When SmSBr (Pmmn) is calculated with r²SCAN+rVV10, the electron effective mass is 0.83 m_e.
When orthorhombic LaTiO3 (Pnma) is calculated with r²SCAN+U, the electron effective mass along [100] is 1.3 m_e, the me*[001] is 1.4 m_e and the electron effective mass along b is 4.2 m_e.